Computed values

r2SCAN+D3(BJ) gives the Nb_Ta defect in TaZr3S8 (R-3m) (on 1 of 4 sublattice sites) a substitution energy of 0.12 eV.
r²SCAN gives the Ni_Pd defect in Al9Pd2Ba (P6/mmm) (on 1 of 4 sublattice sites) a lattice constant a of 8.078 Å, a lattice constant c of 4.048 Å, a mean distance from the doped site to its 3 nearest neighbours of 2.275 Å and a change in volume per atom of -2.042 %.
GGA-PBEsol gives Al6Au2Pd (Immm) a calculated band gap of 0.00 eV.
HSE06 gives Al5N3As2 (C2) an energy of formation of -0.87 eV per atom.
HSE06 gives the neutral V_F defect in PbNaCsF6 (P312) (27-atom supercell) a calculated widest gap near the Fermi level of 2.492 eV, a calculated gap between filled and empty levels of 1.689 eV, a net spin moment of the cell of 1 μB and a largest spin moment on one atom of 0.185 μB.
HSE03 predicts that a sheet of CdI2 (P-3m1) (4 layers) has an electron affinity of 3.75 eV.
GGA-PBEsol gives the neutral V_N defect (site 1 of 3) in AlGa2N3 (P-4m2) (48-atom simulation cell, with respect to the elemental phases) (remark: doubtful) a defect formation energy of 3.76 eV.
r²SCAN predicts that the Al_Si defect in CoFeSi (Pnma) (on 1 of 8 sublattice sites) has a density of states within about 0.4 eV of the Fermi level of 0.660 states/eV per atom, a spin polarisation near the Fermi level of -45.15 %, a net spin moment of the cell of 24.27 μB and a largest spin moment on one atom of 2.570 μB.
LDA predicts that the (110) facet of AlBiTe3 (P21/m) (slab thickness = 11.1 Å) has an electron affinity of 4.46 eV.
rVV10 predicts that HfZr2S2Te3Se (Cm) has a bulk modulus of 27 GPa.
TM predicts that the neutral Zr_Hf defect (site 3 of 3) in ZrHf6N7 (C2/m) (42-atom supercell) has a density of states within about 0.4 eV of the Fermi level of 0.312 states/eV per atom.
GGA-PBEsol predicts that SnInSr2 (Fm-3m) has an energy of formation of -0.55 eV per atom.
r2SCAN+SOC gives the (100) surface of Lu2Ni2In (P4/mbm) (7.2 Å film) (remark: doubtful: it includes the strain energy of another functional's geometry) a surface energy of 1.54 J/m².
r²SCAN gives the (110) facet of Ir3HfSc2 (P4/mmm) (slab thickness = 6.6 Å) a mean distance to the nearest neighbour of 2.732 Å, a distance between the film's outermost nuclei of 4.674 Å and a shortest distance between two atoms of 2.662 Å.
HSE06 gives RuO2 (Pa-3) a density of states within about 0.4 eV of the Fermi level of 0.282 states/eV per atom.
GGA-PBEsol gives the (100) surface of Y5PtSe4 (I4/mmm) (4.0 Å film) a surface energy of 1.10 J/m².
r²SCAN predicts that the neutral V_Ti defect in SnTaTi2 (P42/mmc) (32-atom simulation cell, with respect to the elemental phases) has a defect formation energy of 1.82 eV.
LDA predicts that the (110) surface of MgZrPdCu (F-43m) (6.8 Å film) (remark: doubtful) has a density of states within about 0.2 eV of the Fermi level of 0.659 states/eV per atom.
r²SCAN predicts that the (100) surface of La2Pd4P3 (I-4m2) (6.2 Å film) has a calculated band gap of 0.00 eV.
r²SCAN predicts that the (100) surface of Ge2Te2S (Cmc21) (5.8 Å film) has a work function of 4.96 eV.
r²SCAN gives the (110) facet of Ni2Ti3Zr2 (C2/m) (slab thickness = 14.3 Å) a surface energy of 2.32 J/m².
LDA gives TaTi2Ge (P4/mmm) (remark: doubtful: it includes the strain energy of another functional's geometry) an energy of formation of -0.42 eV per atom.
HSE06 predicts that the Zn_Cu defect in CuPd2Sc (P4/mmm) (on 1 of 8 sublattice sites) has a density of states within about 0.4 eV of the Fermi level of 0.332 states/eV per atom.
r2SCAN+SOC gives the Al_In defect in InAuHf (P-6m2) (on 1 of 12 sublattice sites) (remark: doubtful) a density of states within about 0.4 eV of the Fermi level of 0.446 states/eV per atom.